Crystal & Case & Theory & Remark & Average Bader charge of surface O_3c [e] & avg. bond length of surface O (CN = 4) [Å] & Average Bader charge of surface O_4c [e] & avg. bond length of surface O (CN = 5) [Å] & Average Bader charge of surface O_5c [e] & Mean bond distance from surface OH to its 3 neighbouring cations [Å] \\
\hline
a free-standing (01-11) film of 6 cation layers cut from hexagonal (P-3m1) La2O3 & indexed on a 3.9 × 3.9 × 6.1 Å cell, 2×1 cell, with 3 NH3 taken up on each face per 55 Å² cell & r²SCAN+rVV10 & not checked against measurements & -1.35 & 2.45 & -1.37 & 2.63 & -1.40 & 2.60 \\